First-principles data

Q: What does DFT-PBE give for the In-Al compound InAl (Pm-3m, No. 221)?
A: The electronic density of states near the Fermi level (within about 0.2 eV) is 0.463 states/eV per atom, the single-crystal elastic constant C11 is 40.15 GPa, the single-crystal elastic constant C12 is 50.29 GPa and the single-crystal elastic constant C44 is 13.67 GPa.

Q: What does WC give for RbSn2PCl6 (P4/mmm, No. 123)?
A: The electronic density of states near the Fermi level (within about 0.2 eV) is 1.395 states/eV per atom.

Task: estimate the DFT (LDA) result for Al2B3N4P (R3m).
Answer: electronic density of states near the Fermi level (within about 0.2 eV) 0.063 states/eV per atom

Task: estimate the DFT-PBE result for the Pt-Co-Ni compound PtCo2Ni (P3m1, No. 156) (-2.4% uniaxial strain along [1-100]).
Answer: electronic density of states near the Fermi level (within about 0.2 eV) 0.853 states/eV per atom, avg. Fermi velocity vF 3.648 10⁵ m/s, DOS spin polarization near EF -59.72 % and maximum local spin moment 1.805 Bohr magnetons